DFT results

Zn-substituted γ-InSe (R3m, 3.12% Zn on the In site, 5.3×10²⁰ cm⁻³), bulk layered crystal, periodic neutral dopants, site beside 3 Se and 1 In (lower half of its layer, along z), undoped r2SCAN+rVV10 lattice, site symmetry 3m, no SOC
functional: LAK on r2SCAN+rVV10 geometries
remark: not checked against measurements; another form is close in energy, and other methods may prefer it
no. of itinerant holes per dopant atom: 1